Calculated properties

## TaNbCN (Pmn21)
MACE-MPA-0 (machine-learned potential) results
atomic volume: 11.0 Å3/atom

## CuAgGa2S2Se2 (P1)
mBJ results
m_e*: 0.20 m_e

## Nb3V2Cr (Cmmm), +3.6% biaxial strain in the (001) plane
PET-MAD-S 1.6 (machine-learned potential) results
remark: without LO-TO splitting
highest optical phonon frequency at Γ: 242 cm^-1

## Ba3Al2MoO9 (P-3m1), at 2 GPa
r2SCAN meta-GGA results
atomic volume: 12.2 Å3/atom

## Rb2HOBr (P21/m), +1% uniaxial strain along [001]
HSE06 hybrid DFT results
calculated lowest direct bandgap: 4.981 eV

## Ba2NiAgAs2 (P-6m2)
r2SCAN+rVV10 results
calculated energy band gap: 0.00 eV

## V2Se (P4/nmm), fixed Ta2Se cell
rev-vdW-DF2 results
DOS within ~0.2 eV of E_F: 0.930 states/eV per atom

## Ca2Pd2CoNiP4 (C222)
HSE06 hybrid DFT results
calculated energy band gap: 0.00 eV